First-principles data

## aluminium nitride, H–vacancy complex (H_{i}–V_{Al}), charge +1, spin 3/2, about Cs symmetry, nucleus: Al with 4 N at 1.87 to 1.90 Å, 1.9 Å from the atom with the most spin, mean of 2 alike
PBEsol on HSE06 geometries results
remark: a state with opposed spins is lower; the ground state is unsure; the isotropic part lacks core polarization
isotropic ²⁷Al hyperfine coupling a: -7.75 MHz
axial ²⁷Al hyperfine coupling b (A∥ = a + 2b): 0.40 MHz

## alpha-aluminium oxide, vacancy–Cl complex (V_{Al}–Cl_{O}), charge -1, spin 1/2, about C1 symmetry, nucleus: Al with 6 O at 1.82 to 1.99 Å, 1.93 Å from the atom with the most spin
PBEsol on HSE06 geometries results
remark: the isotropic part lacks core polarization
isotropic ²⁷Al hyperfine coupling a: -15.7 MHz
axial ²⁷Al hyperfine coupling b (A∥ = a + 2b): 0.62 MHz